DFT results

## CdHgSe$_{2}$ (cadmium mercury selenide) (R3m), ε$_{biax}$ = -3% in the (0001) plane
HSEsol results
theoretical bandgap energy: 0.39 eV

## intermetallic ReMn$_{5}$Pt$_{2}$ (P4/mmm), ε$_{biax}$ = -1.5% in the (001) plane
LDA results
theoretical bandgap energy: 0.00 eV

## Hf$_{2}$NbMoN$_{4}$ (hafnium niobium molybdenum nitride) (P3m1), ε$_{biax}$ = -1.6% in the (0001) plane
GGA-PBE results
lattice parameter a: 2.958 Å
unit-cell parameter c: 11.64 Å
ρ: 11.33 g/cm³
⟨d$_{NN}$⟩: 2.235 Å
minimum first-shell coordination distance d$_{min}$ of Hf: 2.259 Å
distance from Hf to its farthest first-shell neighbor: 2.271 Å

## Ge3Si (P-6m2)
GGA-PBEsol results
mean atomic volume: 22.2 Å³ per atom

## CuGaO$_{2}$ (copper gallium oxide) (Cmc2$_{1}$), +1.5% biaxial (001) strain at constant perpendicular cell length
GGA-PBE results
theoretical bandgap energy: 0.00 eV
observed: unstrained CuGaO2 (phase not stated): optical gap 3.6 eV (direct absorption edge, at F and L points)

## MgZnAsF (P-6m2)
GGA-PBEsol results
ρ: 4.099 g/cm³
⟨d$_{NN}$⟩: 2.342 Å
lattice parameter a: 4.057 Å
unit-cell parameter c: 5.218 Å
average distance from the As site to its 5 nearest neighbors: 2.449 Å

## Sb2Te3, sheet, -1.5% biaxial strain in its plane
GGA-PBE results
IP: 4.98 eV

## TiO$_{2}$ (titanium oxide) (P3$_{2}$21)
r²SCAN results
theoretical direct gap E$_{g}$,dir: 3.960 eV
observed: TiO2 (anatase, I41/amd): smallest direct gap 3.5 eV

## BaNiC2O6 (C2/m)
r²SCAN results
maximum site-projected spin moment: 1.730 Bohr magnetons

## LiInS$_{2}$ (lithium indium sulfide) (I-42d), constrained to the LiInSe$_{2}$ lattice
PBE+D3(BJ) results
electron band mass: 0.30 m₀

## FeMoAs2 (Pmn21)
GGA-PBEsol results
net spin moment: 0.50 μB per atom

## Zr$_{3}$HfO$_{8}$ (zirconium hafnium oxide) (P-43m)
SevenNet-l3i5 (machine-learned potential) results
ΔH$_{f}$: -3.35 eV per atom

## LiMgP (P4/nmm)
PW91 results
electron band mass: 0.44 m₀

## CdHgTe$_{2}$ (cadmium mercury telluride) (P3m1), at 2 GPa
Stillinger-Weber (force field) results
remark: without LO-TO splitting
highest-frequency Γ mode without LO–TO splitting: 206 cm⁻¹

## Cd$_{2}$HgSeTe$_{2}$ (P3m1)
revPBE+D3(BJ) results
bulk modulus: 46 GPa

## intermetallic Na$_{3}$Bi$_{2}$ (C2/c), under uniaxial strain of -1.2% in the [100] direction
LDA results
remark: doubtful
density of states N(E) averaged over approximately E$_{F}$ ± 0.2 eV: 0.273 states/eV per atom